When the F_O defect in amorphous InGaZnO4 with a low mass density of 4.75 g cm⁻³ (O site originally coordinated by Ga (1.82 Å) and two In (2.06 and 2.11 Å)) is calculated with HSE06 (relaxed in HSE06) (remark: a learned potential made the glass; not checked against measurements; one site in one model), the Fermi level, counted upwards from the conduction band minimum, at which the ion takes two electrons and parts into a neutral O vacancy and a distant ion (charge +1) is 0.18 eV. When a Ge monovacancy in the vicinity of the Si0.75Ge0.25(110)/SiO2 interface with Si0.75Ge0.25 epitaxially strained to Si (d = 2.8 Å from interface 1 into Si0.75Ge0.25, NN: 4 Si) is calculated with HISS (remark: one site in one model; one charge is only metastable; a nearby site is lower; a lower state of another sort isn't counted; the same calculation in HSE06 missed its lab check), the transition level above valence band of Si0.75Ge0.25 (-1/-2) is 1.22 eV. We ran CCSD(T)//ωB97X-D3(BJ) on the gas-phase dissociative electron attachment e⁻ + ScCl2(OSiMe3) → ScCl(OSiMe3)⁻ + Cl (remark: not checked against measurements; spin-contaminated) and found that its thermochemical threshold energy at 0 K is 4.04 eV. When the earliest intermediate in the hydrolysis under H3O⁺ acid of the Si-O bond joining Si(OH)F2 to OSiH3 (a SiO2 cluster model) in water (2 further explicit waters, etchant at 1 mol/L, associative path; at this point: adduct) is calculated with ωB97M-V/SMD//B3LYP-D4, the Si-O Wiberg bond order (bond to the leaving group) is 0.72, the intrinsic atomic orbital charge on the central Si is 2.00 e and the intrinsic atomic orbital charge on the leaving O is -1.03 e. We ran HSE06 hybrid DFT on an O–B defect pair (O_N–B_N) in h-boron nitride in P63/mmc, no. 194 (at the measured lattice, charge 0, spin 1/2, about C1 symmetry, nucleus: B with 1 N at 1.42 Å, 1 O at 1.53 Å and 1 B at 1.55 Å, 1.55 Å from the atom with the most spin) (remark: in a test radical the isotropic part was over 25% off the all-electron value) and found that its principal ¹¹B hyperfine value (smallest in size) is 10.1 MHz, its principal ¹¹B hyperfine value (middle in size) is -18.6 MHz, its principal ¹¹B hyperfine value (largest in size) is -20.8 MHz and its core-polarization part of the isotropic ¹¹B hyperfine coupling is -12.0 MHz. We ran LAK on r²SCAN geometries on an In atom (neighbours O at 2.07, 2.11, 2.16, 2.18, 2.24 and 2.24 Å; nearest metal Ga at 2.88 Å; 3.06 Å from the defect) at interstitial H (charge +1; as a hydroxyl; nearest metals Ga at 2.4 Å, Ga at 2.6 Å, Ga at 2.9 Å, Ga at 2.9 Å and In at 3.1 Å) in amorphous In-Ga-O with In:Ga = 1:5 (remark: such values missed their lab check, which had only other elements; a learned potential made the glass; includes a lasting rearrangement of the glass) and found that its quadrupole coupling C_Q of ¹¹⁵In is -213 MHz and its field-gradient asymmetry η is 0.41. When one N2 molecule in Nb2O5 glass (at one cell's bottleneck, in a ring of 6 Nb and 6 O atoms, centred 1.72 Å from the nearest atom of the undisturbed glass, closest contact N to O 2.41 Å) is calculated with rev-vdW-DF2 on r²SCAN+rVV10 geometries (remark: not checked against measurements; a learned potential made the glass), the barrier to permeation (highest point of the easiest path through the glass, relative to the free gas) is 1.92 eV and the barrier to diffusion (highest point of the easiest path through the glass, relative to the lowest site) is 1.82 eV. We ran rev-vdW-DF2 on solid Re(C8H7)(CO)3 (C8H7 has SMILES C1=Cc2ccc[c-]2C1) (molecular solid, P-1, 2 f.u. per primitive cell) (remark: this method missed its lab check on differences between like compounds; melting and decomposition are ignored; this method overstates metal-organics' vapor pressures, on average over tenfold; a very soft mode may overstate the entropy and pressure; this functional's sublimation energies depend on the pseudopotentials) and found that its log10 of the vapor pressure in Pa (25 °C) is -0.7, its log10 of the vapor pressure in Pa (75 °C) is 1.8, its log10 of the vapor pressure in Pa (125 °C) is 3.7 and its sublimation temperature at a vapor pressure of 1 Torr is 355 K. We ran RPBE on rescaled r²SCAN geometries on the Si_Mo-O_i pair in molybdenum (Mo) in Im-3m, no. 229 (108-site supercell, pair distance 2.76 Å, no shared host neighbors, O coordinated to 5 Mo) (remark: not checked against measurements; the interaction reaches far, so further shells and periodic images may matter) and found that its binding energy (positive if they attract) is 0.220 eV. When Rh substituting for Mg in magnesium oxide (MgO) (net spin moment: 1 μB for charge +2, 0 μB for charge +1) is calculated with HISS (remark: this method missed its lab check), the transition level above valence band (+2/+1) is 1.03 eV and the transition level below conduction band (+2/+1) is 6.78 eV. We ran DD-PBE0 on fluorine incorporated in place of oxygen in an amorphous Ga-Zn-O network (Ga-to-Zn ratio of 2 to 1) (in place of an O atom that was bonded to Ga at 1.80 and 1.84 Å and Zn at 2.13 Å, Fermi level at the bottom of the conduction band, with 1/2 F2 and 1/2 O2 as references) (remark: a learned potential made the glass; not checked against measurements; one site in one model) and found that its formation energy (charge +1) is 0.06 eV. When a lattice Si atom given an initial recoil energy in silica (SiO2) (180-atom α-quartz-type supercell at 0 K, 46.9 eV transferred to a primary knock-on atom with 4 bonded O neighbors, impulse tilted approx. 3° from [0001] and 42° from the direction toward one of them, O atom at forward distance 4.3 Å and perpendicular distance 0.9 Å, individual trajectory) is calculated with r2SCAN meta-GGA (remark: not checked against measurements), the potential energy over the perfect crystal's (at the trajectory's highest frame) is 35.67 eV. When a shorted capacitor of polar (Pca21) Hf0.5Zr0.5O2 (001) between W(110) electrodes (8 cation planes thick, ordered alloy, bcc W strained to fit the film, abrupt single-domain model, polarization counted from cubic fluorite, with Mo in place of all the outermost cations and 1 O added for each outermost cation at its top interface, polarized toward the top interface) is calculated with spin-polarized r²SCAN+rVV10 on geometries relaxed without spin (remark: the same calculation in HSE06 missed its lab check), the electron barrier (interface that the polarization points away from) is 1.57 eV, the electron barrier (interface that the polarization points toward) is 2.23 eV, the hole barrier (interface that the polarization points away from) is 3.05 eV and the hole barrier (interface that the polarization points toward) is 2.40 eV. We ran r²SCAN on PBEsol geometries on randomly distributed O interstitials in cobalt monosilicide (CoSi) in P213, no. 198 (12.0 defects per 100 lattice sites, initialized ferromagnetically) (remark: some moments ended antiparallel, which may not be the lowest order; a cell changed shape, which a film might not allow; not fully relaxed; this functional tends to overestimate metals' moments) and found that its mean size of an atom's magnetic moment is 0.19 μB and its largest size of an atom's magnetic moment is 1.24 μB. We ran GGA-PBEsol on antipolar orthorhombic (Pbca) HfO2 with Er on 6.25% of the cation sites and compensating vacancies on 1.56% of the O sites (clamped to the polar phase's (111) plane at 0% biaxial strain, in its own lowest orientation, one quasi-random Hf30Er2O63 cell) (remark: not checked against measurements; 4f levels left out) and found that its computed band gap (counting any defect levels) is 3.88 eV. We ran LAK on r²SCAN geometries on a Ga atom (bonded to 4 O and 1 H; to 4 O without the defect; 1.72 Å from the defect) at an O vacancy holding one H (charge +1; as H on metal; the missing O was bonded to 1 In, 1 Ga and 1 Zn; nearest metals Ga at 1.8 Å, Zn at 1.9 Å, In at 2.3 Å, Ga at 3.2 Å and Ga at 3.5 Å) in non-crystalline In–Ga–Zn oxide with [In]:[Ga]:[Zn] = 3:2:1 (remark: such values missed their lab check; a learned potential made the glass) and found that its quadrupole coupling C_Q of ⁷¹Ga is 15.0 MHz.